DFT results

## Pt₃TeS₂Se₃, 2D sheet, -1% biaxial strain in its plane
PBE0@PBE results
calculated smallest direct gap: 2.755 eV

## ordered WSe₁.₂₅Te₀.₇₅ (space group P3m1, trigonal)
HSE06@PBE results
calculated smallest direct gap: 1.207 eV